Calculated properties

* Si(100)-(2×1) fully terminated by H–Si–Si–OH dimers, all oriented the same way along the row, reaction O-H* + MgCp2 → O-Mg(C5H5)* + CpH (first ligand exchange), 1.18 nm² surface cell: transition-state theory on r2SCAN+rVV10 (remark: this method missed its lab check on barriers; a higher saddle may lie on the way) base-10 log of the elementary-step rate constant, in s⁻¹, from the adsorbed initial state at 100 °C 10.8, base-10 log of the elementary-step rate constant, in s⁻¹, from the adsorbed initial state at 200 °C 11.3, base-10 log of the elementary-step rate constant, in s⁻¹, from the adsorbed initial state at 300 °C 11.6, base-10 log of the elementary-step rate constant, in s⁻¹, from the adsorbed initial state at 400 °C 11.8
* the sublimation 1/2 In2(CH2SiMe3)4(OiPr)2(s) → InC11H29OSi2(g) (CH2SiMe3 has SMILES C[Si](C)(C)[CH2-]), molecular crystal, space group P-1, 2 formula units per primitive cell: rev-vdW-DF2 (remark: this method missed its lab check on differences between like compounds; this functional's sublimation energies depend on the pseudopotentials) static-lattice sublimation energy 176.9 kJ/mol, sublimation enthalpy at 298 K from the static energy with a −2RT correction 172.0 kJ/mol
* the gas-phase ion-pair formation e⁻ + FeH(CO)2 → Fe(CO)2⁺ + H⁻ + e⁻: PBE0-D3(BJ)//ωB97X-D3(BJ) (remark: not checked against measurements; a ground state's spin is unsure) thermochemical reaction threshold ΔE(0 K) 8.21 eV
* HfN (Fm-3m), Ti on Hf's site, rich limits set by the pure elements or spontaneous vacancies, ignoring other compounds: r2SCAN meta-GGA (remark: not checked against measurements) solution energy of Ti under Hf-rich conditions, relative to bulk Ti -0.48 eV, solution energy of Ti under N-rich conditions, relative to bulk Ti -1.36 eV
* methylated silica glass (SiCOH) with three Si atoms for every two methyl groups (simulation cell Si27C18O45H54), reaction Si-O + NH3 → Si-NH2 + H-O of one molecule with one Si-O bond, at the saddle point, for one site chosen for a low-lying TS (bond length 1.63 Å, attacked Si neighbors: 4 O, leaving O neighbors: 2 Si, Si–O–Si angle: 126°): r2SCAN+rVV10 (remark: the glass is a bond-switching model) imaginary wavenumber ν̃‡ with the spectator glass atoms fixed 206 1/cm, distance between the attacked Si and the leaving O 2.39 angstrom, distance of the molecule's nitrogen atom from the attacked silicon atom 1.83 angstrom, distance between the N of the molecule and the transferred H 1.10 angstrom, distance between the leaving-group oxygen and the transferring hydrogen 1.50 angstrom
* the aqueous oxidation of the Si-Si bond of Si(OH)F-Si on an edge of a ten-atom cage cut from silicon and capped with H, as on a (100) face (a cluster model of silicon) by peracetic acid, 3 further explicit waters, etchant at 1 mol/L, multistep oxidation: r2SCAN-D4/SMD//B3LYP-D4 (remark: this method missed its lab check; the change with temperature is unreliable) log10 of the Eyring rate constant per bond (s⁻¹) at 80 °C and 1 M etchant 5.5
* the reaction Rh(acac)(cod)* + O* → Rh(cyclo[CH2CH2CHCHCH2CHCHCH])(acac)* + OH* on Rh(111), acac: acetylacetonate, cod: 1,5-cyclooctadiene: rev-vdW-DF2 carbon-hydrogen distance in the activated complex (bond being broken) 1.40 angstrom, H-O separation at the saddle point for the nascent bond 1.43 angstrom, magnitude of the TS imaginary frequency with the slab atoms held fixed 1429 1/cm, net adsorbate charge at the transition state from Bader analysis -1.06 e, zero-point energy contribution to the forward activation barrier -0.23 eV
* V_O in a-In-Ga-Zn-O (In:Ga:Zn = 5:1:3), number of atoms: 168, sample index: 4: DD-PBE0 + transition-state theory with r2SCAN prefactors (remark: a learned potential made the glass; not checked against measurements; corrected for the glass's own relaxation) log10 of the defect diffusion coefficient in cm²/s for charge state +2 at 100 °C -24.6, log10 of the defect diffusion coefficient in cm²/s for charge state +2 at 200 °C -19.6, log10 of the defect diffusion coefficient in cm²/s for charge state +2 at 300 °C -16.4, log10 of the defect diffusion coefficient in cm²/s for charge state +2 at 400 °C -14.2
* zinc- and silicon-codoped wurtzite Al0.67Sc0.33N, with 8.33% and 8.33% of cation sites occupied, respectively, fully relaxed Al24Sc16Si4Zn4N48 supercell, one special quasi-random structure: r2SCAN+rVV10 effective coordination number of aluminum 3.9, mean bond length around Al 1.900 angstrom, effective coordination number of scandium 3.9, mean bond length around Sc 2.071 angstrom, effective coordination number of silicon 3.9, mean bond length around Si 1.784 angstrom
* low-density a-InGaZnO4 (ρ = 4.75 g/cm³), O atom (bonded to 2 Ga and 1 Zn at 1.78 to 1.98 Å), pristine structure from quench run 7: r2SCAN meta-GGA (remark: such values missed their lab check; a learned potential made the glass; the sign means little, as η is near 1) ¹⁷O quadrupolar coupling constant C_Q -4.54 MHz, EFG tensor asymmetry 0.94
* the third transition state in the aqueous cleavage of the Si-N bond of SiF2-NH in the ring SiF2NH(SiH2NH)2 (a cluster model of silicon nitride) by acid hydrolysis with H3O⁺, 3 further explicit waters, etchant at 1 mol/L, associative path; at this point: 2 H transfers: B3LYP-D4/C-PCM Si(central)–N(leaving) bond length 1.823 angstrom, imaginary frequency (absolute value) 922 1/cm
* (2×1)-reconstructed Si0.5Ge0.5(100) surface with each dimer atom capped by a single H, band of the Si-H stretch of SiH bonded to two Ge and Si (mixed with the Si-H stretch of SiH bonded to Ge and two Si; 2 modes per cell), 1.2 nm² supercell: r2SCAN+rVV10 (remark: not checked against measurements; this method's intensities are noisy on Si and Ge, and weak ones by twofold or more; one random arrangement of the alloy) IR intensity per cell with the field normal to the surface 74 km/mol
* a free-standing (001) film of 6 cation layers cut from β (C2/m) Ga2O3, indexed on a 12.2 × 3.0 × 5.8 Å cell, 2×1 cell, with 1 × (3 O replaced by 2 N) on each face per 37 Å² cell: r2SCAN+rVV10 (remark: not checked against measurements) effective coordination number (ECoN) of cation layer 1, counted from the surface (average of the two surfaces) 3.6, effective coordination number (ECoN) of cation layer 2, counted from the surface (average of the two surfaces) 4.8, effective coordination number (ECoN) of cation layer 3, counted from the surface (average of the two surfaces) 4.9
* an extra In atom in fluorosilicate glass (SiOF) with 7% F, mean over cells' lowest sites: r2SCAN+rVV10 on r2SCAN geometries (remark: not checked against measurements; the glass is a bond-switching model; inside a band) (3+/2+) CTL above the VBM -0.25 eV, (2+/+) CTL above the VBM -0.14 eV
* germanium (Fd-3m), full 60° dislocation, Burgers vector 1/2⟨110⟩, line along ⟨110⟩, glide plane (111), core structure: glide set, with a 5/7 ring and a single period, dipole array with cores 20 Å apart: HSE06 on r2SCAN geometries (remark: this method missed its lab check; the cell has little or no gap, so it may not be converged; bands overlap or are partly filled) HOMO position above bulk Ev, bulk bandgap 0.77 eV 0.02 eV, E_LUMO − E_VBM(bulk) (bulk Eg = 0.77 eV) 0.12 eV
* clean Ru(0001) surface, Cl atom (in Cl3Si; bonded to Si) of reacted SiCl4 (split into Cl3Si (on Ru) and Cl (on Ru)), at a coverage of 0.99/nm²: r2SCAN ΔSCF on r2SCAN+rVV10 geometries (remark: not checked against measurements; other products may be lower) Cl 2p3/2 CLS vs. Si-bonded Cl in gas-phase SiCl4 (WF of the adsorbate-free surface added) -2.58 eV, Cl 2p3/2 CLS in the initial-state approximation, relative to Cl bonded to Si in gas-phase SiCl4, after addition of the adsorbate-free slab's work function -0.31 eV, final-state term of ΔBE(Cl 2p3/2) vs. Cl bonded to Si in gas-phase SiCl4, after adding the work function Φ of the adsorbate-free surface -2.27 eV